DFT results

RbCH4(HF2) (Cmc21) by r²SCAN+D3 → density 2.37 g/cm³, energy above competing phases 18 meV/atom
Fe8GeSi3O16 (P-4m2) by r²SCAN+U → density 5.00 g/cm³